Computed values

| Compound | Symmetry | System | experiment | Theory | Result |
|---|---|---|---|---|---|
| Cr3B2 | No. 127 | - | Cr3B2 (phase not stated): density = 6.1 g/cm³ | PBEsol | density 6.78 g/cm³; energy above competing phases 10 meV/atom; states at Fermi level 0.76 per eV per atom |
| Cs2FeO4 (cesium ferrate) | No. 62 | - | - | r2SCAN | density 4.36 g/cm³; energy above competing phases -151 meV/atom; cohesive energy 4.07 eV/atom |
| monoclinic wolframite-type CuWO4 | P2/c | - | - | r2SCAN | shear modulus 60 GPa; Young's modulus 158 GPa |
| VCr (310) | No. 221 | spin-restricted | - | PBEsol | work function 4.0 eV |
| B20 FeGe | P213 | (100) surface | - | r2SCAN | work function 4.6 eV |
| La2Ga6Al | No. 164 | interstitial F atom | - | r2SCAN | binding energy of one added F atom 2.90 eV; volume that one added F atom takes up 17.9 Å³; change of the cell's net moment with one F atom added 0.00 μB |
| VCd16Sn15As24P8 | No. 1 | - | - | r2SCAN+rVV10 | volume 27 Å³ per atom |
| Mg2PtAl | P63/mmc | - | - | r2SCAN | net moment 0.0 μB per atom |